Simulation summary

compound, space group, system, functional, frequency below which heat is carried in 100 nm grains (50%) [cm-1], frequency below which heat is carried in 100 nm grains (90%) [cm-1]
TiCu4S4, "I-42m, #121", at T = 600 K, r²SCAN, 47, 73